Computed values

the L10 CoNi (110) surface (8.6 Å thick layer) was studied in TM, where its magnetic moment equals 1.27 μB/atom.
The neutral copper interstitial in GaBAs₂ in #42 (32 atoms per supercell, pure elements as reference) was studied in PET-OMAD-S (machine-learned potential), where its ΔEf equals 1.90 eV.
Within MACE-MPA-0 (machine-learned potential), AuSn₂Bi in #160 is found to have an elastic stiffness constant C44 of 16.51 GPa, a ν_VRH of 0.410, a polycrystalline P-wave velocity of 2.575 km/s, an isotropic aggregate VS of 1.004 km/s and a Debye temperature (elastic) of 111.6 K.
Within PBEsol, a neutral vacant sodium site (next to 4 Bi, 1 Cs and 6 Na) in CsNa₅Bi₂ in #156 (32-atom supercell) (remark: doubtful) is found to have a total spin magnetic moment of the cell of 0.195 μB and a largest atomic spin magnetic moment of 0.017 μB.
Experiment gives Cu2GeS3 (Cc) a formation enthalpy of -226 kJ/mol (298 K, EMF). Within LDA, monoclinic Cu₂GeS₃ in #9 (remark: doubtful: it includes the strain energy of another functional's geometry) is found to have a formation energy from the elements of -0.44 eV/atom.
The (100) surface of BaMgAu2Zn in I-4m2 (8.7 Å film) was studied in PET-OMAD-S (machine-learned potential), where its specific surface energy equals 0.72 J/m^2.
Within PBEsol, the U₂SbAsSe₂ (010) surface in #11 (4.0 Å thick layer) is found to have a magnetic moment of 0.83 μB/atom.
Within PBEsol, MgZnHg₂SeTe₃ in #25 is found to have an isotropic aggregate VS of 1.559 km/s and a Debye temperature (elastic) of 166.2 K.
A neutral indium-on-arsenic antisite defect in Ta₄InC₂As in #187 (32-atom supercell) was studied in HSEsol, where its average DOS within approximately ±0.4 eV of the Fermi level equals 0.297 states/eV per atom.
Within HSE06, a neutral strontium-on-lanthanum antisite defect in Sr₂Ca₄La in #156 (28 atoms per supercell, pure elements as reference) (remark: doubtful: it includes the strain energy of another functional's geometry) is found to have a ΔEf of 0.06 eV.
Within r2SCAN, the Tl₃SeF (010) surface in #11 (6.3 Å thick layer) is found to have a calculated lowest direct bandgap of 1.429 eV.
Zinc-site aluminum in Ba₂ZnNAs in #11 (site fraction 1/8) was studied in HSE06, where its calculated largest gap near EF equals 1.010 eV and its largest atomic spin magnetic moment equals 0.014 μB.
Within r²SCAN+rVV10, the (100) surface of LaFeSi2 in Cmcm (10.3 Å film) (remark: doubtful: it includes the strain energy of another functional's geometry) is found to have a specific surface energy of 1.48 J/m^2.
Aluminum-site platinum in MoSi2-type Au₂Al (site fraction 1/9) was studied in r2SCAN (remark: doubtful: it includes the strain energy of another functional's geometry), where its substitution energy equals 1.11 eV.
the VCo₄Al₅ (110) surface in #123 (4.0 Å thick layer) was studied in HSE06 (remark: doubtful: it includes the strain energy of another functional's geometry), where its specific surface energy equals 2.42 J/m^2.
Within PET-OMat-S (machine-learned potential), a neutral vacant gallium site in MgCo₆GaC₂ in #225 (40 atoms per supercell, pure elements as reference) is found to have a ΔEf of 2.47 eV.
Within TM, arsenic-site selenium (site 2 of 2) in Nb₄AsP₃ in #6 (site fraction 1/4) (remark: doubtful: it includes the strain energy of another functional's geometry) is found to have a substitution energy of -0.22 eV.
Within AM05, Na₃LiPo₄Se₄S₄ in #21 (remark: doubtful: it includes the strain energy of another functional's geometry) is found to have a formation energy from the elements of -0.52 eV/atom.
A neutral vacant rhodium site in Sc₃RhAu₂ in #123 (24 atoms per supercell, pure elements as reference) was studied in HSE06 (remark: doubtful: it includes the strain energy of another functional's geometry), where its ΔEf equals 3.01 eV.
Within PET-MAD-S 1.6 (machine-learned potential), molybdenum-site tungsten (8-fold site) in Mo₅Ge₃C in #193 (site fraction 1/20) is found to have a substitution energy of 0.56 eV.
Within WC, the Ti₅In₂Sb (100) surface in #139 (8.3 Å thick layer) is found to have a work function φ of 3.78 eV.
Within MACE-MPA-0 (machine-learned potential), a neutral native arsenic interstitial in Pb₄AsI₅ in #2 (30 atoms per supercell, pure elements as reference) is found to have a ΔEf of 0.68 eV.
SrNiCu2 in R-3m was studied in PBEsol, where its average DOS within approximately ±0.2 eV of the Fermi level equals 0.491 states/eV per atom and its mean carrier speed at the Fermi energy equals 4.961 10⁵ m/s.
Silicon-site iridium in ε-FeSi (dopant: Ir, 25%) was studied in r²SCAN+rVV10, where its total spin magnetic moment of the cell equals 8.923 μB and its largest atomic spin magnetic moment equals 2.339 μB.
La₂₆As₁₃Te₁₁Br₂ in #1 (distant dopant pair) was studied in r2SCAN, where its shortest Br–Br distance equals 7.560 angstrom.
the Hg₅S₂Te₃ (100) surface in #119 (6.7 Å thick layer) was studied in rMS-RPBEl (remark: doubtful: the cell's symmetry or starting geometry may have kept it from a lower structure), where its IP equals 4.79 eV.
Within HSE06, MoRu4Ni3 in Pmm2 is found to have an average volume per atom of 12.5 Å³/atom.
Within r2SCAN, the Zr₂W₂C₃ (112̄0) surface in #166 (4.7 Å thick layer) is found to have an average DOS within approximately ±0.2 eV of the Fermi level of 0.447 states/eV per atom.
Within SOGGA, PtAgBi₂ in #164 is found to have an average DOS within approximately ±0.4 eV of the Fermi level of 0.383 states/eV per atom.
In3Al2P4As in Imm2 was studied in r2SCAN, where its electron band mass equals 0.16 m_e.
the RuIr₃ (111) surface in #221 (11.0 Å thick layer) was studied in HSE06 (remark: doubtful: it includes the strain energy of another functional's geometry), where its specific surface energy equals 2.79 J/m^2.
A neutral vacant beryllium site (site 1 of 3) in Be₃CdZn₃S₇ in #160 (42 atoms per supercell, pure elements as reference) was studied in r2SCAN, where its ΔEf equals 4.62 eV.